First-principles data

r²SCAN gives Sr2Pd9Sn4 (space group P-3m1) a resistivity times mean free path along worst axis of 27.6 ×10⁻¹⁶ Ω m².
r²SCAN predicts that Li2Ca3Al (space group P-3m1) has a resistivity times mean free path along worst axis of 28.2 ×10⁻¹⁶ Ω m².
r²SCAN gives Mg17AgZn11 (space group Cm) a resistivity times mean free path along worst axis of 18.8 ×10⁻¹⁶ Ω m².
r²SCAN gives Nb3Rh4Zn (space group Pmma) a resistivity times mean free path along worst axis of 18.3 ×10⁻¹⁶ Ω m².
r2SCAN+rVV10 predicts that La2Ga2Se (space group #166) has a resistivity times mean free path along worst axis of 39.0 ×10⁻¹⁶ Ω m².
r²SCAN gives Li4RhH5 (space group #139) a resistivity times mean free path along worst axis of 19.6 ×10⁻¹⁶ Ω m².
r²SCAN predicts that La12Ga5Sn (space group Immm) has a resistivity times mean free path along worst axis of 70.6 ×10⁻¹⁶ Ω m².
r²SCAN gives Sm2CdGe2 (space group P4/mbm) a resistivity times mean free path along worst axis of 42.1 ×10⁻¹⁶ Ω m².
r²SCAN predicts that Sc2As (space group #189) has a resistivity times mean free path along worst axis of 71.5 ×10⁻¹⁶ Ω m² and a spin polarisation of current of 78 %.
r²SCAN gives Zn7Al (space group #139) a resistivity times mean free path along worst axis of 6.57 ×10⁻¹⁶ Ω m².
r²SCAN gives Rh2AgB (space group #160) a resistivity times mean free path along worst axis of 12.6 ×10⁻¹⁶ Ω m².
r²SCAN predicts that Ni14GaAs (space group #123) has a resistivity times mean free path along worst axis of 11.8 ×10⁻¹⁶ Ω m² and a spin polarisation of current of 40 %.